Computed values

Within WC, Rh7Co in Fm-3m (remark: not the ground state) is found to have a near-Fermi-level density of states (DOS, window half-width ≈ 0.2 eV) of 1.371 states/eV per atom, an electron spin polarization in an energy window around EF of 5.51 % and a maximum atom-resolved spin moment of 1.848 μ_B. HfNi7 in P-6m2, hexagonal was studied in DFT (r2SCAN), where its near-Fermi-level density of states (DOS, window half-width ≈ 0.2 eV) equals 1.332 states/eV per atom, its electron spin polarization in an energy window around EF equals -72.00 % and its maximum atom-resolved spin moment equals 0.684 μ_B. Within DFT (r2SCAN), ordered MgYRh2Sn0.5Si1.5 in C2/m, monoclinic is found to have a near-Fermi-level density of states (DOS, window half-width ≈ 0.4 eV) of 0.431 states/eV per atom and a relative energy E_rel (reference: Cm ordering) of 9.414 meV atom⁻¹. Ti3NbC2N2 in R-3m, rhombohedral was studied in PET-OMAD-S (machine-learned potential), where its E_f equals -1.40 eV/atom. Within PET-OMat-S (machine-learned potential), Cr3Rh4 in I4/mmm, tetragonal is found to have a volume per atom of 13.1 Å3/atom. Pt4Ni3Sn in I4/mmm, tetragonal (spin-paired calculation) was studied in DFT (r2SCAN), where its volume per atom equals 14.0 Å3/atom. CuIn2Bi in R3m, rhombohedral (+2.4% isotropic strain within the (0001) plane) was studied in hybrid DFT (HSE06), where its near-Fermi-level density of states (DOS, window half-width ≈ 0.2 eV) equals 0.317 states/eV per atom and its average Fermi velocity equals 11.62 10⁵ m/s. Within HSE06+D3, TiPt2S2Se4 in Cm, monoclinic (under +3% shear between [100] and [010]) is found to have an average nearest-neighbor distance ⟨dNN⟩ of 2.415 Å, a shortest S–X distance (X in the first shell) of 2.317 Å and a longest S–neighbour distance in the first coordination sphere of 2.468 Å. Na2HgSiSSe3 in Cm, monoclinic (using the Ag2HgSiSSe3 cell parameters) was studied in DFT (PBEsol), where its theoretical VBM–CBM gap equals 0.85 eV. Ta4ReWMnV in Pmm2, orthorhombic was studied in PET-OMat-S (machine-learned potential), where its Voigt–Reuss–Hill shear modulus equals 86.35 GPa, its E_VRH equals 230.1 GPa, its Poisson's ratio (Voigt–Reuss–Hill average) equals 0.332, its polycrystalline longitudinal sound velocity equals 4.700 km/s, its isotropic aggregate VS equals 2.355 km/s and its Debye characteristic temperature from elastic data equals 312.1 K. MgCd5Se6 in R3, rhombohedral was studied in DFT (r2SCAN), where its E_f equals -0.87 eV/atom. YGe2 in Cmcm, orthorhombic was studied in SCAN, where its near-Fermi-level density of states (DOS, window half-width ≈ 0.2 eV) equals 0.420 states/eV per atom. ordered GaAs0.25Sb0.75 in I-42m, tetragonal was studied in PET-OMat-S (machine-learned potential), where its stiffness matrix element C44 equals 38.63 GPa, its Poisson's ratio (Voigt–Reuss–Hill average) equals 0.235, its Vickers hardness (empirical model) equals 4.572 GPa, its polycrystalline longitudinal sound velocity equals 4.077 km/s, its isotropic aggregate VS equals 2.399 km/s and its Debye characteristic temperature from elastic data equals 259.5 K. Within r2SCAN+SOC, ScMnRh2 in P4/mmm, tetragonal is found to have a net spin moment of 1.11 μB per atom. W2AuAl in I4/mmm was studied in DFT (PBEsol), where its near-Fermi-level density of states (DOS, window half-width ≈ 0.2 eV) equals 0.652 states/eV per atom and its average Fermi velocity equals 4.259 10⁵ m/s. Within GW (G0W0@r2SCAN), LaInWO6 in P312, trigonal is found to have a theoretical VBM–CBM gap of 4.30 eV.